First-principles data

1. clean (0001) surface of ruthenium, reaction Ru(tmm)(CO)3 → Ru(tmm)(CO)2* + CO* (Ru(tmm)(CO)3 = tricarbonyl(trimethylenemethane)ruthenium) at a full inhibitor layer of 3-hexyne (bound by hexyne → C6H9* + ½ H2; 3.2 per nm²), 1.57 nm² surface unit cell: optB88-vdW//r2SCAN+rVV10 (remark: not checked against measurements) apparent activation energy relative to the separated reactants 1.39 eV, ΔE‡ (from the adsorbed state) 1.92 eV, ΔE‡ shift of the TS level by the inhibitor (inhibited − uninhibited, best site on each) 4.54 eV, ΔE_r for forming the adsorbed products from the non-interacting reactants -0.33 eV
2. non-crystalline SiO2 with 4.1 surface OH groups per square nanometer, reaction O-[C3H9Si]* + Hf(NO3)4 → O-Hf(NO3)3* + [C3H9Si]NO3 at a full inhibitor layer of (dimethylamino)trimethylsilane (bound by SiMe3(NMe2) + H* → SiC3H9* + C2H7N; 2.8 per nm²), less one molecule per cell,, 1.45 nm² surface unit cell: rev-vdW-DF2//r2SCAN+rVV10 (remark: not checked against measurements; one patch of a glass that a learned potential made; the slab has a lower form) apparent activation energy relative to the separated reactants 1.25 eV, ΔE‡ (from the adsorbed state) 2.02 eV, ΔE_r for forming the adsorbed products from the non-interacting reactants -0.14 eV, E(separated products) − E(separated reactants) -0.02 eV
3. amorphous Si3N4 with surface densities of 4.3 NH2 and 4.3 NH per nm², reaction Ru(tmm)(CO)3 → Ru(tmm)(CO)2* + CO (Ru(tmm)(CO)3 = tricarbonyl(trimethylenemethane)ruthenium) at a full inhibitor layer of trichloro(propyl)silane (bound by Si(nPr)Cl3 + H* → SiC3H7Cl2* + HCl; 2.6 per nm²), less one molecule per cell,, 1.16 nm² surface unit cell: ωB97M-V//r2SCAN+rVV10 (remark: not checked against measurements; an unconfirmed saddle; its edge-sharing tetrahedra may be unusually reactive; one patch of a glass that a learned potential made; the slab has a lower form) apparent activation energy relative to the separated reactants 1.26 eV, ΔE‡ (from the adsorbed state) 1.84 eV, ΔE‡ shift of the TS level by the inhibitor (inhibited − uninhibited, best site on each) 0.41 eV
4. amorphous TiO2 with 4.1 OH per nm², reaction [C5H6N]* + Ru(tmm)(CO)3 → [C5H6N]Ru(tmm)(CO)2* + CO (Ru(tmm)(CO)3 = tricarbonyl(trimethylenemethane)ruthenium) at a full inhibitor layer of pyridine (bound by pyridine + H* → C5H6N*; 1.4 per nm²), less one molecule per cell,, 1.46 nm² cell: ωB97M-V//r2SCAN+rVV10 (remark: not checked against measurements; an unconfirmed saddle; one patch of a glass that a learned potential made) apparent activation energy relative to the separated reactants 1.16 eV, ΔE‡ (from the adsorbed state) 1.85 eV
5. clean (0001) surface of cobalt, reaction [C5H7O2]* + HfCl4 → Cl* + [C5H7O2]HfCl3* at a full inhibitor layer of acetylacetone (enol) (bound by Hacac → C5H7O2* + ½ H2; 2.7 per nm²), 1.47 nm² surface unit cell: optB88-vdW//r2SCAN+rVV10 (remark: not checked against measurements; from a constrained structure, not a true saddle) apparent activation energy relative to the separated reactants -0.88 eV
6. non-crystalline Ta2O5 with 4.7 surface OH groups per square nanometer, reaction O-H* + Ru(EtCp)2 → O-Ru(EtCp)* + EtCpH (Ru(EtCp)2 = bis(ethylcyclopentadienyl)ruthenium) at a full inhibitor layer of (dimethylamino)trimethylsilane (bound by SiMe3(NMe2) + H* → SiC3H9* + C2H7N; 3.9 per nm²), 1.27 nm² surface unit cell: ωB97M-V//r2SCAN+rVV10 (remark: not checked against measurements; from a constrained structure, not a true saddle; one patch of a glass that a learned potential made; the slab has a lower form) apparent activation energy relative to the separated reactants 5.99 eV, ΔE‡ shift of the TS level by the inhibitor (inhibited − uninhibited, best site on each) 5.75 eV
7. non-crystalline Al2O3 with 7.2 surface OH groups per square nanometer, reaction W(CO)6 → W(CO)5* + CO at a full inhibitor layer of aniline (bound by aniline + OH* → C6H6N* + H2O; 4.5 per nm²), 1.11 nm² surface unit cell: rev-vdW-DF2//r2SCAN+rVV10 (remark: not checked against measurements; from a constrained structure, not a true saddle; one patch of a glass that a learned potential made; the slab has a lower form) apparent activation energy relative to the separated reactants 7.10 eV, ΔE‡ (from the adsorbed state) 7.41 eV, ΔE‡ shift of the TS level by the inhibitor (inhibited − uninhibited, best site on each) 6.42 eV
8. clean (111) surface of copper, reaction Hf(NMe2)4 → C8H23HfN4* + H* (by C-H scission; Hf(NMe2)4 = tetrakis(dimethylamido)hafnium) at a full inhibitor layer of 1-hexyne (bound by BuCCH → C6H9* + ½ H2; 6.1 per nm²), less one molecule per cell,, 1.48 nm² surface unit cell: rev-vdW-DF2//r2SCAN+rVV10 (remark: not checked against measurements; a surface atom is drawn up, over an unknown barrier; from a constrained structure, not a true saddle) apparent activation energy relative to the separated reactants 3.11 eV, ΔE‡ (from the adsorbed state) 3.81 eV
9. clean (110) surface of tungsten, reaction Hf(NMe2)4 → C8H23HfN4* + H* (by C-H scission; Hf(NMe2)4 = tetrakis(dimethylamido)hafnium) at a full inhibitor layer of butylphosphonic acid (bound by BuPO3H2 → PC4H10O3* + ½ H2; 5.4 per nm²), less one molecule per cell,, 1.48 nm² surface unit cell: rev-vdW-DF2//r2SCAN+rVV10 (remark: not checked against measurements; from a constrained structure, not a true saddle; the reference layer relaxed to a lower form) apparent activation energy relative to the separated reactants 4.02 eV, ΔE‡ (from the adsorbed state) 4.63 eV, ΔE‡ shift of the TS level by the inhibitor (inhibited − uninhibited, best site on each) 7.06 eV
10. hydrogenated a-C containing 36 atom % H (C96H54 supercell), reaction C=C + H2O → C(OH)-CH of one molecule with one C=C bond, at one 1.34 Å bond picked for a low transition state, with the attacked C bonded to 3 C, and the double bond's other C to 1 H and 2 C at angles of 116° and 128° to the bond: r2SCAN on r2SCAN+rVV10 geometries (remark: barely checked against measurements; the glass is a bond-switching model; probably about 0.2 eV too low, to judge by coupled cluster on molecules) barrier height ΔE‡ relative to the infinitely separated molecule and glass 1.65 eV, E_a (from the molecule's lowest state next to the bond) 1.82 eV
11. hydrogenated amorphous silicon (a-Si:H) containing 10% hydrogen (H12Si108 supercell), reaction Si-Si + NH3 → Si-NH2 + H-Si of one molecule with one Si-Si bond, one typical site, d(Si–Si) = 2.36 Å, attacked Si bound to 4 Si, leaving Si to 4 Si, ∠(attacked–leaving–neighbor) = 88°, 102°, 111°: rev-vdW-DF2 on r2SCAN+rVV10 geometries (remark: barely checked against measurements; a learned potential made the glass; other bonds change too; some cells of the glass have a lower form; probably about 0.2 eV too low, to judge by coupled cluster on molecules; a higher saddle may lie on the way) barrier height ΔE‡ relative to the infinitely separated molecule and glass 3.13 eV
12. hydrogenated amorphous silicon carbide (SiC:H) with 42% H (modelled as Si40C44H60), reaction Si-Si + H2O → Si-OH + H-Si of one molecule with one Si-Si bond, at one 2.39 Å bond picked for a low transition state, with the attacked Si bonded to 2 C and 2 Si, and the leaving Si to 1 H, 2 C and 1 Si at angles of 98°, 116° and 116° to the bond: r2SCAN on r2SCAN+rVV10 geometries (remark: barely checked against measurements; the glass is a bond-switching model; probably about 0.2 eV too low, to judge by coupled cluster on molecules) barrier height ΔE‡ relative to the infinitely separated molecule and glass 1.53 eV, E_a (from the molecule's lowest state next to the bond) 1.52 eV
13. amorphous SiBCN with 8 at.% H (Si28B24N54C8H10 model), reaction Si-N + H2 → Si-H + H-N of one molecule with one Si-N bond, 3-bond average, typical sites: r2SCAN+rVV10 (remark: barely checked against measurements; the glass is a bond-switching model; this glass's gap and easiest reactions may be those of defects; probably about 0.2 eV too low, to judge by coupled cluster on molecules; many such bonds gave no path; at some sites the attacked bond doesn't fully break) barrier height ΔE‡ relative to the infinitely separated molecule and glass 2.63 eV, E_a (from the molecule's lowest state next to the bond) 2.43 eV
14. OH/H-terminated Si(100)-(2×1) (one of each per dimer, all OH on the same side of the dimer row), reaction Si-H* + Ru(EtCp)2 → Si-Ru(EtCp)* + EtCpH (Ru(EtCp)2 = bis(ethylcyclopentadienyl)ruthenium) at a full inhibitor layer of (dimethylamino)trimethylsilane (bound by SiMe3(NMe2) + H* → SiC3H9* + C2H7N; 3.4 per nm²), less one molecule per cell,, 1.18 nm² surface unit cell: HSE06-D3(BJ)//r2SCAN+rVV10 (remark: not checked against measurements) apparent activation energy relative to the separated reactants 2.62 eV, ΔE‡ (from the adsorbed state) 3.63 eV, ΔE_r for forming the adsorbed products from the non-interacting reactants 1.48 eV, E(separated products) − E(separated reactants) 1.38 eV
15. silicon-rich hydrogenated amorphous silicon nitride (SiN:H) with 13% H (modelled as Si52N56H16), reaction Si-H + H2O → Si-OH + H2 of one molecule with one Si-H bond, lowest found in a search over such bonds: PBE0-D3(BJ) on r2SCAN+rVV10 geometries (remark: barely checked against measurements; the glass is a bond-switching model; probably about 0.2 eV too low, to judge by coupled cluster on molecules) barrier height ΔE‡ relative to the infinitely separated molecule and glass 0.73 eV
16. bare TiN(100), reaction [C2H5O]* + Ru(EtCp)2 → EtCp* + [C2H5O]Ru(EtCp) (Ru(EtCp)2 = bis(ethylcyclopentadienyl)ruthenium) at a full inhibitor layer of ethanol (bound by EtOH → C2H5O* + ½ H2; 6.7 per nm²), 1.78 nm² cell: optB88-vdW//r2SCAN+rVV10 (remark: not checked against measurements; from a constrained structure, not a true saddle) apparent activation energy relative to the separated reactants 7.95 eV, ΔE‡ (from the adsorbed state) 8.77 eV